compound; symmetry; theory; result
Ti3Al2C4; R-3m; r²SCAN; "density 4.28 g/cm³; cohesive energy 6.36 eV/atom; states at Fermi level 0.216 per eV per atom"
ScSBr; Cmcm; r²SCAN; "density 2.98 g/cm³; energy above competing phases 5 meV/atom; cohesive energy 4.87 eV/atom"